Calculated properties

Q: What does GGA-PBEsol give for polar orthorhombic (Pca21) HfO2 with Lu on 6.25% of the cation sites and compensating vacancies on 1.56% of the O sites (Hf30Lu2O63 SQS (one configuration), (111) film, in-plane strain +2% biaxial, single domain, long axis labelled 1, polarization axis labelled 3 with its sense taken from the fluorite parent) (remark: not checked against measurements)?
A: The elastic modulus C44 is 77 GPa, the elastic modulus C55 is 59 GPa and the elastic modulus C66 is 101 GPa.

Q: What does optB88-vdW//rev-vdW-DF2 give for Zn(C2H5)F* → Zn(C2H5)* + F* on Pt(111) (remark: this method puts whole depositions too far uphill)?
A: The ΔE_rxn (species adsorbed separately) is 0.36 eV.

Task: estimate the PBEsol on HSE06 geometries result for Bi on Si's site next to interstitial N in diamond cubic Si (Fd-3m) (charge +1, spin 1/2, about Cs symmetry, nucleus: N with 3 Si at 1.73 to 1.76 Å, part of the defect, 1.73 Å from the atom with the most spin) (remark: sensitive to the k-mesh).
Answer: CQ(¹⁴N) -2.12 MHz and net spin within the atom's Voronoi cell 0.018 electrons

Task: estimate the transition-state theory with Eckart tunneling on ωB97M-V//ωB97X-D3(BJ) result for the gas-phase abstraction Ir(cod)Cp + H → Ir(cyclo[CH2CH2CHCHCH2CHCHCH])Cp + H2 (cod: 1,5-cyclooctadiene) (remark: not checked against measurements).
Answer: log10 of the per-collision reaction probability at 100 °C in the high-pressure limit -4.5, log10 of the per-collision reaction probability at 200 °C in the high-pressure limit -4.0, log10 of the per-collision reaction probability at 300 °C in the high-pressure limit -3.7 and log10 of the per-collision reaction probability at 400 °C in the high-pressure limit -3.5

Q: What does LAK on r²SCAN geometries give for an In atom (bonded to 7 O; 3.90 Å from the defect) at an O vacancy (charge 0; the missing O was bonded to 4 In; nearest metals In at 1.8 Å, In at 1.9 Å, In at 2.4 Å, In at 2.5 Å and Ga at 3.5 Å) in amorphous indium gallium oxide with an atomic In:Ga ratio of 2:1 (remark: such values missed their lab check, which had only other elements; a learned potential made the glass)?
A: The C_Q(¹¹⁵In) is -243 MHz.

Task: estimate the rev-vdW-DF2 result for (CH3)2NNH2* → CH3N(CH2)NH2* + H* on Rh(111) precovered with 3.0 PF3/nm² (slab area 1.01 × 10⁻¹⁴ cm² per cell) (remark: the barrier may be too high, as the path starts above the reactants' lowest state; the layer rearranges into a higher form than its reference, and a lower one may exist).
Answer: carbon-hydrogen distance in the activated complex (bond being broken) 1.57 Å, abs(ν_imag) at the TS, rigid slab 896 cm⁻¹, total net Bader charge of the adsorbed species in the TS geometry 0.44 e and zero-point energy correction to the forward activation energy -0.19 eV

Task: estimate the LAK on r²SCAN geometries result for an O atom (bonded to 2 Ga and 1 Zn; 2.81 Å from the defect) at an O vacancy (charge +2; the missing O was bonded to 2 Ga and 1 Zn; nearest metals Ga at 2.0 Å, Ga at 2.1 Å, Zn at 2.1 Å, Ga at 2.2 Å and Ga at 3.2 Å) in amorphous gallium zinc oxide with an atomic Ga:Zn ratio of 1:1 (remark: such values missed their lab check; a learned potential made the glass; includes a lasting rearrangement of the glass).
Answer: ¹⁷O quadrupolar coupling constant C_Q 4.85 MHz

Task: estimate the r²SCAN ΔSCF on r²SCAN+rVV10 geometries result for a C atom (in C6H14AlO2; bonded to 3 H and C; one of 4 alike) of the adsorbed product of the step O-H* + Al(OiPr)3 → O-Al(OiPr)2* + iPrOH on hydroxylated (0001) surface of α-Al2O3 with a bridging OH density of 15.3 nm⁻² (θ = 0.73 nm⁻²) (remark: not checked against measurements; the product may have lower forms).
Answer: core-level C 1s binding-energy shift (relative to C bonded to 3 H and C in gaseous Al(OiPr)3) -1.47 eV, initial-state part of the C 1s shift (relative to C bonded to 3 H and C in gaseous Al(OiPr)3) -0.63 eV and final-state (screening) part of the C 1s shift (relative to C bonded to 3 H and C in gaseous Al(OiPr)3) -0.84 eV

Task: estimate the HISS result for C substituting for O in MgO (magnesium oxide) (Fm-3m) (spin state with total moment 1 μB for defect charge +3 and 2 μB for defect charge +2, metastable form of the defect at charge +3) (remark: it has rearranged away from the named sites; one charge is never the lowest (negative U); such values missed their lab check).
Answer: classical (Franck-Condon) emission energy for radiative electron capture at charge +3 3.40 eV and vertical optical ionization energy, hole to the valence band, initial charge state +3 4.41 eV

Task: estimate the rev-vdW-DF2 result for (CH3)2NNH2* dissociation into N(CH3)2* and NH2* on Ru(0001) with 2.0 preadsorbed CH2CHCHCH2 per nm² (slab area 1.02 × 10⁻¹⁴ cm² per cell) (remark: this method missed its lab check on clean surfaces' barriers; any barrier to entering the layer is left out).
Answer: energy of the activated complex relative to the reactant in the gas phase -0.92 eV

Task: estimate the DD-PBE0 on HSE06 geometries result for Mg on Ga's site next to Mn on Ga's site in wurtzite GaN (P63mc) (charge +1, spin 1, about Cs symmetry, nucleus: Ga with 4 N at 1.92 to 2.03 Å, 3.2 Å from the atom with the most spin, mean of 2 alike) (remark: the isotropic part lacks core polarization).
Answer: ⁶⁹Ga isotropic hyperfine coupling 24.8 MHz and b(⁶⁹Ga) (axial hf term, A∥ = a + 2b) 1.99 MHz

Q: What does r²SCAN+rVV10 give for the etch step (*Ge)(*GeH)2GeF + HF(g) + NH3(g) → (*GeH)2GeF2 + *GeH + NH3(g) (HF breaking the Ge-Ge back bond, with NH3 as the proton's relay) on Ge(110) with a monolayer of H (one on each outermost Ge atom) (simulation box with 1.36 nm² in-plane area)?
A: The equilibrium length of the product's new Ge-F bond is 1.76 Å and the equilibrium length of the product's new Ge-H bond is 1.54 Å.

Q: What does HSE06 give for S substituting for O paired with interstitial H in monoclinic hafnia (charge 0, spin 1/2, on the O site with 3 Hf at a mean 2.08 Å, about C1 symmetry, nucleus: Hf with 1 H at 1.98 Å, 6 O at 2.05 to 2.39 Å and 1 S at 2.39 Å, 1.98 Å from the atom with the most spin) (remark: this charge is never the stable one; the isotropic part lacks core polarization)?
A: The ¹⁷⁷Hf HFC principal value Aii (lowest in magnitude) is -2.07 MHz, the hafnium-177 hyperfine interaction tensor eigenvalue with the middle absolute value is -22.5 MHz and the largest-magnitude principal value of the ¹⁷⁷Hf hyperfine tensor is -29.5 MHz.

Q: What does a mean-field microkinetic model on r²SCAN+rVV10//rev-vdW-DF2 (worse than guessing on published processes) give for thermal ALD of Mo2N on Mo/N-terminated β-Mo2N(001) from MoH2Cp2, then (CH3)2NNH2 (doses: 10 Pa for 2 s then 100 Pa for 10 s, with 5 s purges) (remark: this model missed its lab check; the model lacks some of a nitride's states, so a lack of growth may be false; the precursor already loosens a ligand as it lands; the model has no sink for the precursor's carbon, so any that stays limits growth; no growth of Mo2N, with solid C favoured; that may be false, as this functional puts deposition too far uphill)?
A: The net Mo growth per cycle at 100 °C is 0.00 atoms/nm², the net N growth per cycle at 100 °C is 0.00 atoms/nm², the net Mo growth per cycle at 200 °C is 0.0061 atoms/nm², the net N growth per cycle at 200 °C is 0.00 atoms/nm², the net Mo growth per cycle at 300 °C is 0.00 atoms/nm² and the net N growth per cycle at 300 °C is 0.00 atoms/nm².

Task: estimate the rev-vdW-DF2 result for the band of the rock of CH3 bonded to N (the highest in wavenumber of 4 such; one mode per cell) at the reacting site before the step NMe2* → NMe* + CH3* (earlier: NMe2 is adsorbed alone) on clean Mo(110) surface (computational cell 1.1 nm² in area) (remark: not checked against measurements).
Answer: infrared intensity I⊥ (per cell, field perpendicular to the surface plane) 5.9 km/mol

Q: What does r²SCAN+rVV10 give for the band of the bend of OH bonded to Hf and Si (one mode per cell) at the reacting site before the step O-HfI3* + NH3 → O-HfI2(NH2)* + HI (earlier: HfI4 binds at O-H and loses I as HI) on hydroxylated α-cristobalite SiO2(101) (single silanols, 4.9 OH/nm²) (computational cell 1.6 nm² in area) (remark: such values missed their lab check in r2SCAN+rVV10)?
A: The harmonic normal-mode frequency is 1148 cm⁻¹ and the harmonic frequency of the deuterated isotopologue (D replacing H) is 872 cm⁻¹.

Task: estimate the RPBE//rev-vdW-DF2 result for SiHCl3 adsorbed on the Si-terminated TaSi2(10-12) surface pre-covered by 7.9 Br nm⁻² (slab area 1.53 × 10⁻¹⁴ cm² per cell) (remark: the same calculation in rev-vdW-DF2 missed its lab check on clean surfaces; the surface itself rearranges; an adsorbed state may be short-lived; the layer has a lower arrangement that the search missed; may include a further rebuilding of the surface).
Answer: adsorption energy penalty vs. the clean surface (positive = weaker binding) -0.04 eV

Task: estimate the harmonic transition-state theory on r²SCAN+rVV10//rev-vdW-DF2 result for SiH3Cl* → SiH2Cl* + H* on the Si-terminated tetragonal MoSi2(112) surface with 4.0 PF3/nm² preadsorbed (slab area 1.24 × 10⁻¹⁴ cm² per cell) (remark: the same calculation in rev-vdW-DF2 missed its lab check on clean surfaces' barriers; an adsorbed state may be short-lived; the layer has a lower arrangement that the search missed; the search may have missed a lower arrangement of the layer).
Answer: decadic logarithm of the forward rate coefficient in s⁻¹ at 200 °C 7.3, decadic logarithm of the forward rate coefficient in s⁻¹ at 300 °C 8.0 and decadic logarithm of the forward rate coefficient in s⁻¹ at 400 °C 8.5

Q: What does r²SCAN with HSE06 band edges give for Nb substituting for Al in Al7 N8 Sc1 (Cm) (alloy with ordered site occupancy, 2a crystallographic site with 4 adjacent nitrogen atoms, 1.91 Å away on average) (remark: less sure for a partly filled d or f shell; a charge may not be stable; the host's gap may be too narrow)?
A: The (-2/-1) thermodynamic transition level above the valence band edge is 5.34 eV and the (-2/-1) thermodynamic transition level below the conduction band edge is 0.00 eV.

Q: What does r²SCAN give for a single C atom inserted into amorphous Ta75Si25 (ensemble mean over cells, highest-energy saddle on the easiest percolating route) (remark: a learned potential made the glass)?
A: The r_min from C to the host is 2.00 Å and the Nc of C is 5.

Q: What does rev-vdW-DF2 give for Pd_Ni in FM Ni(100) (site depth 3.4 Å) (remark: this method missed its lab check on pure metals)?
A: The E_sub (Pd from Pd(s), Ni to FM Ni(s)) is 0.24 eV and the E_seg (vs. equivalent site 5.2 Å deep, negative when this site is preferred) is 0.00 eV.

Q: What does r²SCAN on r²SCAN+rVV10 geometries give for a Ta atom (in C8H24N4Ta; bonded to 4 N, and to N of the surface) of reacted Ta(NMe2)5 (split into C8H24N4Ta (on Al and N) and C2H6N (on Al)) on bare AlN(10-10) surface (θ = 0.59 nm⁻²) (remark: other products may be lower)?
A: The ground-state q_Bader(Ta) is 2.53 e.

Task: estimate the r²SCAN with HSE06 band edges result for Pt substituting for Zn in zincblende zinc selenide (chemical potentials referenced to the elemental phases) (remark: not checked against measurements).
Answer: formation energy with the Fermi level at midgap 2.90 eV and equilibrium charge state for a mid-gap Fermi level 0.00 e

Task: estimate the r²SCAN result for HfO2 + 6.25 at.% Mg + 12.5 at.% Ta (cation basis), orthorhombic Pbca, antipolar (relaxed lattice parameters and positions (zero stress), one Hf26Ta4Mg2O64 SQS, no configurational averaging) (remark: not checked against measurements).
Answer: relative energy with respect to the ferroelectric Pca2_1 phase -8.6 meV per formula unit

Q: What does ωB97M-V//r²SCAN+rVV10 give for the ligand transfer F* + Ga(NMe2)3 → NMe2* + GaF(NMe2)2, which hands NMe2 to a top Li atom (originally bonded to 5 F) on LiF(100) (1.18 nm² cell) (remark: not checked against measurements; the product has a lower form)?
A: The ΔE_rxn (separated reactants → separated products) is 3.17 eV.

Task: estimate the transition-state theory with Eckart tunneling on PW6B95-D3(BJ)//ωB97X-D3(BJ) result for the gas-phase protolysis Ga(CH3)(NH2)2 + NH3 → Ga(NH2)3 + CH4 (remark: the same calculation in ωB97M-V missed its lab check on rates).
Answer: log10 k_HPL at 100 °C (k in cm³/molecule/s) -28.6, log10 k_HPL at 200 °C (k in cm³/molecule/s) -25.6, log10 k_HPL at 300 °C (k in cm³/molecule/s) -23.5 and log10 k_HPL at 400 °C (k in cm³/molecule/s) -21.9

Task: estimate the ωB97M-V/SMD//B3LYP-D4 result for aqueous OH⁻ attack on the Si-H bond of the silicon native oxide model cluster Si(OSiH3)2(SiH3)-H in the presence of N(CH3)4⁺ (microsolvated by 3 additional H2O, c(preassociated etchant) = 1 mol/L, competing associative path, not the lowest path found) (remark: this method missed its lab check).
Answer: Gibbs free energy of activation ΔG‡ at 25 °C for the greatest climb from the reactants or any previously reached minimum 33.9 kJ/mol

Task: estimate the optB86b-vdW on r²SCAN geometries result for Ta diffusion via vacancies in Al3 Ni2 (P-3m1) (substitutional on the Ni site, paired with V_Ni) (remark: not checked against measurements; an upper bound; activation energies built on it missed their lab check).
Answer: migration barrier within the (001) plane 2.19 eV and maximum saddle-point energy of the dopant-moving jumps, with the lowest dopant–vacancy pair as zero 2.09 eV

Task: estimate the r²SCAN result for an In atom (bonded to 6 O at 2.14 to 2.28 Å) in amorphous indium zinc oxide with an atomic In:Zn ratio of 5:1 (melt-quench model no. 5, without defects) (remark: such values missed their lab check, which had only other elements; a learned potential made the glass).
Answer: C_Q(¹¹⁵In) 128 MHz and quadrupolar asymmetry 0.51

Task: estimate the r²SCAN result for an O atom (bonded to 3 In and 1 Zn; 2.77 Å from the defect) at interstitial H (charge -1; as H on metal; nearest metals In at 1.8 Å, Zn at 2.2 Å, In at 2.8 Å, In at 3.2 Å and In at 3.2 Å) in amorphous In-Ga-Zn-O (In:Ga:Zn = 10:1:1) (remark: such values missed their lab check; a learned potential made the glass; usually not the lowest form at this charge; includes a lasting rearrangement of the glass).
Answer: ¹⁷O quadrupolar coupling constant C_Q 2.46 MHz and quadrupolar asymmetry 0.61

Q: What does B3LYP-D4/C-PCM give for the intermediate for Si-O bond breaking in aqueous H3PO4 etching of SiO2 (cluster model Si(OH)3-OSiH3) (no further explicit waters, etchant at 1 mol/L, associative path; at this point: adduct)?
A: The Si–O(leaving group) distance is 2.014 Å.

Q: What does HSE06 give for an O vacancy near the interface of nitrided SiO2 on Si0.75Ge0.25(110) strained to Si (d = 3.4 Å from interface 1 into a-SiO2, local coordination 2 × Si) (remark: one site in one model; one charge is only metastable; this method missed its lab check)?
A: The defect transition level (+2/+1) above EV of Si0.75Ge0.25 is -0.20 eV, the energy from the +2/+1 defect transition level up to the Si0.75Ge0.25 CBM is 1.09 eV, the thermodynamic charge-state transition energy (+2/+1) measured from the valence band top of amorphous SiO2 is 3.62 eV, the trap depth below the conduction band of amorphous SiO2, +2/+1 transition is 3.86 eV, the defect transition level (+2/0) above EV of Si0.75Ge0.25 is -0.97 eV and the energy from the +2/0 defect transition level up to the Si0.75Ge0.25 CBM is 1.86 eV.